DFT results

| crystal | space group | case | functional | remark | defect pairing energy (negative when pairing is favourable) [eV] |
|---|---|---|---|---|---|
| Au₂Ba₇Ga₂Y | Imma, no. 74 | distant dopant pair | DFT-PBEsol | doubtful | 0.162 |
| Cu₁₃O₂₆Sc₁₁Ti₂ | P1̄, no. 2 | pair in the close arrangement | DFT-r2SCAN | doubtful: the cells may differ in a second way, such as a distortion that only some of them made, so their differences needn't come from the stated change | -0.604 |
| Au₂Ca₆Cu₁₀Ga₉Mg₃ | C222, no. 21 | pair in the close arrangement | DFT-HSE06 | doubtful: it includes the strain energy of another functional's geometry | 0.014 |
| WTiMo2Se7S | P1 | far pair | DFT-r2SCAN | doubtful: it includes the strain energy of another functional's geometry | 0.111 |
| ClPd₃Pt₃S₁₁ | C2/m, no. 12 | middle pair | r2SCAN+D3(BJ) | - | 0.396 |
| ZnAg5Nb2S8 | P1 | close pair | DFT-PBEsol | - | 0.114 |
| ordered Ag₂CdSnTe₃.₅Se₀.₅ | Cm, no. 8 | distant dopant pair | revPBE0 | doubtful: it includes the strain energy of another functional's geometry | -0.019 |
| N₁₅OPd₈ | P1, no. 1 | middle pair | DFT (LDA) | doubtful: it includes the strain energy of another functional's geometry | 0.060 |
| AgAu₅Ga₆Zn₃ | C2/m, no. 12 | distant dopant pair | r2SCAN+SOC | doubtful: it includes the strain energy of another functional's geometry | -0.007 |
| As₇Cu₆PbPt₂Sr₄ | C2, no. 5 | pair in the close arrangement | DFT-r2SCAN | doubtful: the cells may differ in a second way, such as a distortion that only some of them made, so their differences needn't come from the stated change | -0.107 |
| Co₇LiMn₄Si₄ | Amm2, no. 38 | middle pair | SevenNet-0 (machine-learned potential) | - | 0.102 |
| NbSe₈Zn₇ | Cm, no. 8 | pair in the close arrangement | DFT-PBEsol | doubtful: the cells may be in different spin or electronic states, so their differences needn't come from the stated change | -0.728 |
| AlAs₇Ga₇Si | P1, no. 1 | distant dopant pair | PBEsol+D3(BJ) | doubtful: it includes the strain energy of another functional's geometry | 0.145 |
| ordered Cu₂ZnSnSe₀.₅S₃.₅ | Cc, no. 9 | distant dopant pair | PBEsol+D3(BJ) | doubtful: it includes the strain energy of another functional's geometry | -0.011 |
| AsMg₈O₂S₅ | Cm, no. 8 | distant dopant pair | AM05 | doubtful: it includes the strain energy of another functional's geometry | 0.057 |
| Cd3Zn6Se3AsTe5 | Cm | far pair | DFT-HSE06 | doubtful: it includes the strain energy of another functional's geometry | -0.001 |
| ordered PtNi₂Al₂.₅Ga₀.₅ | I4mm, no. 107 | pair in the close arrangement | WC | doubtful: it includes the strain energy of another functional's geometry | 0.164 |
| Ca₃O₁₂SbTi₅ | Cm, no. 8 | middle pair | r2SCAN+D3(BJ)-ATM | doubtful: it includes the strain energy of another functional's geometry | 0.362 |
| Zr2Co12GaSi6 | Pm | far pair | r2SCAN+SOC | doubtful: it includes the strain energy of another functional's geometry | 0.589 |
| AlCa₂Sc₂Zn₇ | Pm, no. 6 | distant dopant pair | DFT-r2SCAN | doubtful | -0.011 |
| N₉W₈Zn | R3m, no. 160 | distant dopant pair | DFT-PBEsol | doubtful: the cell, or its vacuum, may be too small for this result | 0.096 |
| AgAu₇Hf₈In₈ | P4̄m2, no. 115 | distant dopant pair | PET-OMAD-S (machine-learned potential) | - | -0.005 |
| ordered Hg₀.₂₅Zn₀.₇₅Se₀.₆₂₅S₀.₁₂₅Te₀.₂₅ | P1, no. 1 | pair in the close arrangement | SCAN0 | doubtful: it includes the strain energy of another functional's geometry | -0.079 |
| AsNi₁₁Si₄ | P4/mmm, no. 123 | middle pair | SevenNet-l3i5 (machine-learned potential) | - | 0.109 |
| Al₄IIn₄S₇ | P1, no. 1 | middle pair | DFT (LDA) | doubtful: it includes the strain energy of another functional's geometry | 1.009 |
| Ag₉Ga₂Sn₁₆ | Cm, no. 8 | pair in the close arrangement | optPBE-vdW | doubtful: it includes the strain energy of another functional's geometry | -0.108 |
| C₉Mg₂Nb₁₆ | C2/m, no. 12 | pair in the close arrangement | DFT-r2SCAN | doubtful | -0.470 |
| Mg₈PSe₇ | Immm, no. 71 | pair in the close arrangement | DFT-PBEsol | - | -1.129 |
| Al₄C₅ClTa₂Ti₈ | R3m, no. 160 | middle pair | DFT-HSE06 | doubtful: it includes the strain energy of another functional's geometry | 0.373 |
| Ir₄Sn₇Zn | Amm2, no. 38 | middle pair | optB88-vdW | doubtful: it includes the strain energy of another functional's geometry | 0.062 |
| Al₃B₄CGaN₇ | P1, no. 1 | pair in the close arrangement | DFT-HSE06 | doubtful: it includes the strain energy of another functional's geometry | -4.313 |
| BeRu₄Sn₇ | Cm, no. 8 | pair in the close arrangement | DFT-PBEsol | doubtful | -0.297 |